Simulation summary

Compound; Space group; Functional; E_f [eV atom⁻¹]
Au₂AsPO₈; C2, monoclinic; r2SCAN meta-GGA; -1.12